1. As dangling bond (backed by two Ga) with added SH near the interface of Al2O3 on As-terminated GaAs(001), d = 0.7 Å into GaAs, interface 1: upper As-term. GaAs(001)/Al2O3: r2SCAN meta-GGA (remark: one site in one model; the passivant doesn't stay bonded at the defect; the defect moves or rebonds away from this site; this method missed its lab check) S-H bond length, charge state 0 1.342 Å, harmonic ν(S-H) at charge state 0 2660 cm⁻¹, anharmonically corrected S-H stretching frequency, q = 0 2555 cm⁻¹, harmonic ν̃(S–D) for defect charge 0 1910 cm⁻¹, anharmonic fundamental S–²H stretch wavenumber, charge state 0 1856 cm⁻¹